Simulation summary

crystal & symmetry & theory & result \\
\hline
NbRuAs & Pnma & r²SCAN & magnitude of C$_{Q}$(Ru) 12.9 MHz; maximum ruthenium nuclear quadrupole resonance (NQR) frequency 3.75 MHz; main component V$_{zz}$ of the EFG tensor at As 1.69 ×10²¹ V/m²; electric field gradient asymmetry η at the arsenic nucleus 0.59; magnitude of C$_{Q}$(As) 12.7 MHz; maximum arsenic nuclear quadrupole resonance (NQR) frequency 6.71 MHz \\
Cs2PdBrCl5 & I4mm & r2SCAN+rVV10 & mean atomic volume 29.4 Å³/atom \\
La$_{3}$Mg$_{2}$Zn$_{7}$ & R$\bar{3}$m & r²SCAN & N_5d(E$_{F}$) of La in states/(eV·La atom) 1.45; N_4f(E$_{F}$) of La in states/(eV·La atom) 0.15; N_3d(E$_{F}$) of Zn in states/(eV·Zn atom) 0.013 \\
Ge$_{2}$K$_{3}$LaO$_{7}$ & P6$_{3}$/mmc & r²SCAN & energy above hull (E$_{hull}$) 8 meV per atom; cohesive energy of the solid 4.92 eV atom⁻¹; ρ 3.50 g/cm^3 \\
BaCu$_{2}$Se$_{2}$ & I4/mmm & r²SCAN & electron mass m* in the basal (ab) plane 0.22 m_0; m$_{e}$*[001] 5.7 m_0 \\
CaAgAu2 & Cmcm & r²SCAN & ΔH$_{f}$ -0.51 eV atom⁻¹ \\
Rb$_{2}$Se$_{4}$Te & C2/m & r2SCAN+rVV10 & nearest-neighbour Se–Se distance 2.38 Å; minimum Te–Se interatomic distance 2.84 Å; minimum Rb–Se interatomic distance 3.47 Å \\
CoO$_{8}$RuSr$_{4}$ & Cmmm & r2SCAN+U & magnetic moment per atom 0.00 μB/atom \\
AlCoNi$_{6}$ & P4/mmm & r²SCAN & magnitude of C$_{Q}$(Al) 0.325 MHz; maximum aluminum nuclear quadrupole resonance (NQR) frequency 0.098 MHz \\
platinum copper boride Pt$_2$Cu$_5$B & Pbam & r²SCAN & σ$_{abs}$/V for a small spherical nanoparticle in water at λ = 400–700 nm 21 μm²/μm³; σ$_{abs}$/V for a small spherical nanoparticle in water at λ = 700–1350 nm 4.7 μm²/μm³ \\
Sr2Ir4Sn3Bi & P-4m2 & r²SCAN & color coordinate L* 77; a* coordinate in CIELAB color space 1; b* (CIELAB color) 11; CIELAB chroma C* 11 \\
La2Rh4IrSb3 & P-4m2 & r²SCAN & magnetic moment per atom 0.07 μB/atom \\